{"compound": "AgAu3Zn4", "space_group": "R-3m, No. 166", "system": "+1.12% shear deformation between [0001] and [11-20]", "method": "PBEsol", "density of electronic states g(E) within roughly 0.2 eV on either side of the Fermi level [states/eV per atom]": 0.237, "E_strain [meV per atom]": 0.091, "τ [GPa]": 0.215}
{"compound": "Sc2Te", "space_group": "I4/mmm, No. 139", "system": "(001)-plane biaxial strain: +3%", "method": "PET-OMat-S (machine-learned potential)", "average volume per atom [Å^3/atom]": 24}
{"compound": "S4Se2Sn3", "space_group": "Cm, No. 8", "method": "r2SCAN+rVV10+SOC", "average volume per atom [Å^3/atom]": 24}
{"compound": "Cu4HfSc", "space_group": "P4/mmm, No. 123", "method": "HSE06", "density of electronic states g(E) within roughly 0.2 eV on either side of the Fermi level [states/eV per atom]": 0.357}
{"compound": "wurtzite BeS", "method": "optB86b-vdW", "average volume per atom [Å^3/atom]": 14}
{"compound": "Li2Al2SeTe3", "space_group": "P3m1", "system": "on the lattice of In2Al2SeTe3", "method": "HSE06", "calculated min. direct gap [eV]": 0.205}
{"compound": "Se3Ta2", "space_group": "P21/m, No. 11", "system": "(100)-plane biaxial strain: +1.2%", "method": "HSE12s+SOC", "density of electronic states g(E) within roughly 0.2 eV on either side of the Fermi level [states/eV per atom]": 0.289}
{"compound": "ordered Ge0.25Si0.75O2", "space_group": "C2/m, No. 12", "method": "HSE06+BSE", "BSE refractive index at 589 nm": 1.832}